Simulation summary

SrCa3Ag6In2 [Pm] / DFT-r2SCAN / average distance from Sr to its 16 nearest neighbors: 3.562 Å / average distance from Ca to its 16 nearest neighbors: 3.522 Å